Computed values

| compound | space group | case | theory | remark | result |
|---|---|---|---|---|---|
| Ge2Si3 | I-4m2 | - | DFT (r2SCAN) | - | lattice parameter a 3.910 Å; unit-cell edge length c 27.62 Å |
| Ge₄C | #2 | In at the Ge position (site 4 of 4), substitution level 1/24 | DFT (PBEsol) | - | energy of substitution 0.93 eV |
| ZnGa₂SnN₄ | #25 | - | M06-SX | - | theoretical band gap 1.45 eV |
| Y₃O | #167 | P at the O position, substitution level 1/8 | BEEF-vdW | - | energy of substitution 3.46 eV |
| TiTaCo₃Cu | #160 | Zr at the Ti position, substitution level 1/4 | DFT (PBEsol) | - | D(E) averaged from about 0.4 eV below to about 0.4 eV above EF 1.314 states/eV per atom |
| TiTaNb3 | P-1 | neutral Ti-on-Nb antisite (next to 4 Nb, 2 Ta and 2 Ti), 30-atom cell, from the pure elements | hybrid DFT (HSE06) | doubtful: it includes the strain energy of another functional's geometry | formation enthalpy 0.26 eV |
| Fe₂Co₃Pt₅ | #123 | (1 1 0) face, 5.7 Å thick layer | hybrid DFT (HSE06) | - | theoretical band gap 0.00 eV |
| Cr₃Ge | #223 | Pb at the Cr position, substitution level 1/24 | DFT (r2SCAN) | doubtful: it includes the strain energy of another functional's geometry | energy of substitution 5.19 eV |